Simulation summary

Crystal, Symmetry, Theory, Formation energy [eV/atom], measured
NaSiBO₄, I4̄, r2SCAN, -2.66, -
NaTlFe2O6, P21, r²SCAN+U, -1.27, -
CrH2, Pnma, r2SCAN, 0.06, -
CsCuF₄, P4/mmm, HSE06, -2.02, -
TcOs, P-6m2, r2SCAN, -0.09, -
V₂MoSnH, Ama2, r2SCAN, -0.13, -
B19 Mg₀.₅Cd₀.₅, -, r2SCAN, -0.10, formation enthalpy = -16 kJ/mol for MgCd (B19)
Bi₂FeO₂F₄, Cmce, r²SCAN+U, -2.17, -